Simulation summary

When the V_Al–Zn_Al pair in α-Al2O3 (charge -1, spin 3/2, about C1 symmetry, nucleus: Al with 6 O at 1.82 to 2.00 Å, 3.71 Å from the atom with the most spin, mean of 2 alike) is calculated with HSE06 (remark: the ground state is unsure; the isotropic part lacks core polarization), the smallest-magnitude principal value of the ²⁷Al hyperfine tensor is -7.21 MHz, the intermediate-magnitude principal value of the ²⁷Al hyperfine tensor is -8.56 MHz and the largest-magnitude principal value of the ²⁷Al hyperfine tensor is -8.73 MHz.
We ran HSE06 on the O_N–Ge_Al pair in wurtzite AlN (charge -1, spin 1/2, about C1 symmetry, nucleus: Al with 1 O at 1.84 Å and 3 N at 1.90 to 1.96 Å, 2.77 Å from the atom with the most spin) (remark: this charge is never the stable one; the isotropic part lacks core polarization) and found that its smallest-magnitude principal value of the ²⁷Al hyperfine tensor is 54.8 MHz, its intermediate-magnitude principal value of the ²⁷Al hyperfine tensor is 55.3 MHz and its largest-magnitude principal value of the ²⁷Al hyperfine tensor is 86.6 MHz.